Simulation summary

Q: What does HSE06 on r2SCAN geometries give for an In atom (bonded to 6 O; 3.65 Å from the defect) at an O vacancy holding one H (charge -1; as H on metal; the missing O was bonded to 1 In, 1 Ga and 2 Zn; nearest metals Ga at 1.7 Å, Zn at 2.0 Å, Zn at 2.4 Å, In at 3.1 Å and Ga at 3.2 Å) in InGaZnO4 with an amorphous structure (remark: such values missed their lab check, which had only other elements; a learned potential made the glass; it may ionize in a larger cell; metals trap two of the electrons, and in HSE06 such forms are almost never as stable as charge +1)?
A: The ¹¹⁵In NMR quadrupolar coupling parameter C_Q is 191 MHz.

Task: estimate the r²SCAN result for an In atom (bonded to 5 O at 2.11 to 2.24 Å) (the lower in coupling of 2 such) in non-crystalline In–Ga–Zn oxide with [In]:[Ga]:[Zn] = 2:1:1 (non-defective cell, melt-quench realization 2) (remark: such values missed their lab check, which had only other elements; a learned potential made the glass).
Answer: ¹¹⁵In NMR quadrupolar coupling parameter C_Q -168 MHz and electric field gradient asymmetry parameter 0.78